At the transition-state theory on r²SCAN+rVV10 level, the reaction SiH(NMe2)3 → Si(NMe2)3* + H* (SiH(NMe2)3 = tris(dimethylamino)silane) at a full inhibitor layer of aniline (bound by aniline → C6H6N* + ½ H2; 1.9 per nm²) on clean (0001) facet of Ru (supercell area 1.57 nm², p$_{gas}$ = 10 Pa) (remark: not checked against measurements; from a constrained structure, not a true saddle; with estimated vibrations) shows an Arrhenius activation energy of the reaction from the adsorbed state at 250 °C of 0.11 eV, a log10 A (s⁻¹), reaction from the adsorbed state, 250 °C of 10.4, a base-10 logarithm of the unimolecular rate constant from the adsorbed state in s⁻¹ at 250 °C of 9.3, a log10 of the reverse rate constant in s⁻¹ at 250 °C of 9.4 and a base-10 logarithm of the reactive sticking coefficient, 250 °C of -0.8.
According to transition-state theory on rev-vdW-DF2//r²SCAN+rVV10, the reaction aniline → NHPh* + H* (by N-H scission) on clean (110) facet of Cu (supercell area 1.08 nm², p$_{gas}$ = 10 Pa) (remark: this method missed its lab check on sticking probabilities) has an Arrhenius activation energy of the reaction from the adsorbed state at 250 °C of 1.02 eV, a base-10 logarithm of the unimolecular rate constant from the adsorbed state in s⁻¹ at 250 °C of 3.4, a log10 of the reverse rate constant in s⁻¹ at 250 °C of 4.5 and a base-10 logarithm of the reactive sticking coefficient, 250 °C of -3.6.
According to transition-state theory on optB88-vdW//r²SCAN+rVV10, the reaction Hf(NMe2)4 → C8H23HfN4* + H* (by C-H scission; Hf(NMe2)4 = tetrakis(dimethylamido)hafnium) at a full inhibitor layer of butanethiol (bound by BuSH → C4H9S* + ½ H2; 5.9 per nm²), less one molecule per cell, on clean (110) facet of Mo (supercell area 1.54 nm², p$_{gas}$ = 10 Pa) (remark: not checked against measurements; a higher saddle may lie on the way; an unconfirmed saddle; with estimated vibrations) has an Arrhenius activation energy of the reaction from the adsorbed state at 250 °C of 2.34 eV, a base-10 logarithm of the unimolecular rate constant from the adsorbed state in s⁻¹ at 250 °C of -13.4 and a base-10 logarithm of the reactive sticking coefficient, 250 °C of -25.9.
At the transition-state theory on optB88-vdW//r²SCAN+rVV10 level, the reaction O-H* + Ru(tmm)(CO)3 → O-Ru(CO)3(tmm·H)* (Ru(tmm)(CO)3 = tricarbonyl(trimethylenemethane)ruthenium) at a full inhibitor layer of trimethoxy(propyl)silane (bound by Si(nPr)(OMe)3 + H* → SiC5H13O2* + CH4O; 2.5 per nm²), less one molecule per cell, on a-HfO$_{2}$ with a surface OH coverage of 6.7 per nm² (supercell area 1.19 nm², p$_{gas}$ = 10 Pa) (remark: not checked against measurements; one patch of a glass that a learned potential made; with estimated vibrations) shows an Arrhenius activation energy of the reaction from the adsorbed state at 250 °C of 1.30 eV, a base-10 logarithm of the unimolecular rate constant from the adsorbed state in s⁻¹ at 250 °C of -0.6 and a base-10 logarithm of the reactive sticking coefficient, 250 °C of -10.6.
At the transition-state theory on rev-vdW-DF2//r²SCAN+rVV10 level, the reaction N-H* + Hf(MeCp)2Me(OMe) → N-Hf(MeCp)2(OMe)* + CH4 (Hf(MeCp)2Me(OMe) = methoxo(methyl)bis(methylcyclopentadienyl)hafnium) at a full inhibitor layer of butanal (bound by butanal → C4H8O*; 0.9 per nm²) on amorphous Si$_{3}$N$_{4}$ surface with 4.3 NH$_{2}$ nm⁻² and 4.3 NH nm⁻² (supercell area 1.16 nm², p$_{gas}$ = 10 Pa) (remark: not checked against measurements; its edge-sharing tetrahedra may be unusually reactive; one patch of a glass that a learned potential made; the slab has a lower form; with estimated vibrations) shows an Arrhenius activation energy of the reaction from the adsorbed state at 250 °C of 1.00 eV, a base-10 logarithm of the unimolecular rate constant from the adsorbed state in s⁻¹ at 250 °C of 1.3, a log10 of the reverse rate constant in s⁻¹ at 250 °C of -3.1 and a base-10 logarithm of the reactive sticking coefficient, 250 °C of -9.1.
At the transition-state theory on r²SCAN+rVV10 level, the reaction Ru(chd)(CO)3 → Ru(chd)(CO)2* + CO* (Ru(chd)(CO)3 = tricarbonyl(1,3-cyclohexadiene)ruthenium) on clean (110) facet of W (supercell area 1.13 nm², p$_{gas}$ = 10 Pa) (remark: this method missed its lab check on sticking probabilities) shows an Arrhenius activation energy of the reaction from the adsorbed state at 250 °C of 0.38 eV, a log10 A (s⁻¹), reaction from the adsorbed state, 250 °C of 13.2, a base-10 logarithm of the unimolecular rate constant from the adsorbed state in s⁻¹ at 250 °C of 9.6, a log10 of the reverse rate constant in s⁻¹ at 250 °C of 6.1 and a log10 of the forward rate per site in s⁻¹ at 250 °C, ignoring the reverse reaction of 4.2.
At the transition-state theory on HSE06-D3(BJ)//r²SCAN+rVV10 level, the reaction [C4H12NSi]* + Mo(PhEt)2 → [C4H12NSi]Mo(PhEt)* + PhEt (Mo(PhEt)2 = bis(ethylbenzene)molybdenum) at a full inhibitor layer of bis(dimethylamino)dimethylsilane (bound by SiMe2(NMe2)2 + H* → SiC4H12N* + C2H7N; 2.1 per nm²) on a-SiO$_{2}$ with a surface OH coverage of 4.1 per nm² (supercell area 1.45 nm², p$_{gas}$ = 10 Pa) (remark: not checked against measurements; from a constrained structure, not a true saddle; one patch of a glass that a learned potential made; the slab has a lower form; with estimated vibrations) shows an Arrhenius activation energy of the reaction from the adsorbed state at 250 °C of 2.10 eV, a base-10 logarithm of the unimolecular rate constant from the adsorbed state in s⁻¹ at 250 °C of -7.5 and a base-10 logarithm of the reactive sticking coefficient, 250 °C of -19.8.
According to transition-state theory on rev-vdW-DF2//r²SCAN+rVV10, the reaction O-H* + Ru(EtCp)2 → O-Ru(EtCp)* + EtCpH (Ru(EtCp)2 = bis(ethylcyclopentadienyl)ruthenium) at a full inhibitor layer of trimethoxy(propyl)silane (bound by Si(nPr)(OMe)3 + H* → SiC5H13O2* + CH4O; 1.6 per nm²), less one molecule per cell, on a-Ta$_{2}$O$_{5}$ with a surface OH coverage of 4.7 per nm² (supercell area 1.27 nm², p$_{gas}$ = 10 Pa) (remark: not checked against measurements; from a constrained structure, not a true saddle; one patch of a glass that a learned potential made; the slab has a lower form; with estimated vibrations) has an Arrhenius activation energy of the reaction from the adsorbed state at 250 °C of 0.93 eV, a base-10 logarithm of the unimolecular rate constant from the adsorbed state in s⁻¹ at 250 °C of 3.1, a log10 of the reverse rate constant in s⁻¹ at 250 °C of 10.7 and a log10 of the forward rate per site in s⁻¹ at 250 °C, ignoring the reverse reaction of -2.3.
According to transition-state theory on optB88-vdW//r²SCAN+rVV10, the reaction [C2H5O]* + Mo(CO)6 → [C2H5O]Mo(CO)5* + CO at a full inhibitor layer of ethanol (bound by EtOH + OH* → C2H5O* + H2O; 5.4 per nm²), less one molecule per cell, on a-Al$_{2}$O$_{3}$ with a surface OH coverage of 7.2 per nm² (supercell area 1.11 nm², p$_{gas}$ = 10 Pa) (remark: not checked against measurements; one patch of a glass that a learned potential made; the slab has a lower form; with estimated vibrations) has an Arrhenius activation energy of the reaction from the adsorbed state at 250 °C of 1.82 eV, a base-10 logarithm of the unimolecular rate constant from the adsorbed state in s⁻¹ at 250 °C of -4.5, a log10 of the reverse rate constant in s⁻¹ at 250 °C of 7.5 and a base-10 logarithm of the reactive sticking coefficient, 250 °C of -13.7.
At the transition-state theory on HSE06-D3(BJ)//r²SCAN+rVV10 level, the reaction O-H* + MoO2Cl2 → O-MoO2Cl* + HCl at a full inhibitor layer of 3-hexyne (bound by hexyne + H* → C6H11*; 2.7 per nm²) on amorphous MoO$_{3}$ with 4.1 OH/nm² (model of the native oxide on Mo) (supercell area 1.46 nm², p$_{gas}$ = 10 Pa) (remark: not checked against measurements; from a constrained structure, not a true saddle; one patch of a glass that a learned potential made; the products lie above the transition state; with estimated vibrations) shows an Arrhenius activation energy of the reaction from the adsorbed state at 400 °C of 1.08 eV, a base-10 logarithm of the unimolecular rate constant from the adsorbed state in s⁻¹ at 400 °C of 5.2 and a base-10 logarithm of the reactive sticking coefficient, 400 °C of -7.9.
According to transition-state theory on optB88-vdW//r²SCAN+rVV10, the reaction [C4H10N]* + Ru(tmm)(CO)3 → [C4H10N]Ru(tmm)(CO)2* + CO (Ru(tmm)(CO)3 = tricarbonyl(trimethylenemethane)ruthenium) at a full inhibitor layer of butylamine (bound by BuNH2 → C4H10N* + ½ H2; 5.6 per nm²) on pristine TiN(100) (supercell area 1.78 nm², p$_{gas}$ = 10 Pa) (remark: not checked against measurements; from a constrained structure, not a true saddle; its electronic state is in doubt; with estimated vibrations) has an Arrhenius activation energy of the reaction from the adsorbed state at 250 °C of 3.83 eV and a base-10 logarithm of the unimolecular rate constant from the adsorbed state in s⁻¹ at 250 °C of -25.6.
At the transition-state theory on optB88-vdW//r²SCAN+rVV10 level, the reaction [C6H5N]H* + Hf(NMe2)4 → [C6H5N]Hf(NMe2)3* + HNMe2 (Hf(NMe2)4 = tetrakis(dimethylamido)hafnium) at a full inhibitor layer of aniline (bound by aniline + OH* → C6H6N* + H2O; 4.3 per nm²) on amorphous InGaZnO4 with 6.9 OH per nm² (1.16 nm² cell, gas at 10 Pa) (remark: not checked against measurements; a higher saddle may lie on the way; from a constrained structure, not a true saddle; one patch of a glass that a learned potential made; the slab has a lower form; with estimated vibrations) shows an Arrhenius activation energy of the reaction from the adsorbed state at 250 °C of 3.05 eV, a base-10 logarithm of the unimolecular rate constant from the adsorbed state in s⁻¹ at 250 °C of -19.9 and a base-10 logarithm of the reactive sticking coefficient, 250 °C of -29.8.
According to transition-state theory on HSE06-D3(BJ)//r²SCAN+rVV10, the reaction C6H11O* + H2O → C6H12O + OH* at a full inhibitor layer of 3-hexyne (bound by hexyne + H* → C6H11*; 2.7 per nm²) on amorphous TiO2 with 4.1 OH per nm² (1.46 nm² cell, gas at 10 Pa) (remark: r2SCAN+rVV10 missed its lab check on layers' densities and losses; one patch of a glass that a learned potential made) has an Arrhenius activation energy of the reaction from the adsorbed state at 250 °C of 0.89 eV, a base-10 logarithm of the unimolecular rate constant from the adsorbed state in s⁻¹ at 250 °C of 3.6, a log10 of the reverse rate constant in s⁻¹ at 250 °C of 10.5, an Arrhenius desorption energy E$_{des}$ of the gaseous product, T = 250 °C of 0.53 eV, a log10 of the first-order rate constant for desorption of the gaseous product in s⁻¹ at 250 °C of 12.7 and a base-10 logarithm of the reactive sticking coefficient, 250 °C of -6.2.
At the transition-state theory on rev-vdW-DF2//r²SCAN+rVV10 level, the reaction Hf(NEtMe)4 → C12H31HfN4* + H* (by C-H scission; Hf(NEtMe)4 = tetrakis(ethylmethylamido)hafnium) on bare Pt(111) (1.07 nm² cell, gas at 10 Pa) (remark: this method missed its lab check on sticking probabilities; crowded by its periodic images; its electronic state is in doubt; with estimated vibrations) shows an Arrhenius activation energy of the reaction from the adsorbed state at 250 °C of 0.59 eV, a base-10 logarithm of the unimolecular rate constant from the adsorbed state in s⁻¹ at 250 °C of 7.4, a log10 of the reverse rate constant in s⁻¹ at 250 °C of 6.5 and a base-10 logarithm of the reactive sticking coefficient, 250 °C of 0.0.
According to transition-state theory on optB88-vdW//r²SCAN+rVV10, the reaction Si-H* + RuCp2 → Si-Ru(C5H5)* + CpH (RuCp2 = bis(cyclopentadienyl)ruthenium) on Si(100) (2×1) reconstructed surface with every dimer atom capped by one H (supercell area 1.18 nm², p$_{gas}$ = 10 Pa) (remark: r2SCAN+rVV10 missed its lab check on sticking probabilities) has an Arrhenius activation energy of the reaction from the adsorbed state at 250 °C of 1.73 eV, a base-10 logarithm of the unimolecular rate constant from the adsorbed state in s⁻¹ at 250 °C of -3.8, a log10 of the reverse rate constant in s⁻¹ at 250 °C of 12.3 and a base-10 logarithm of the reactive sticking coefficient, 250 °C of -14.9.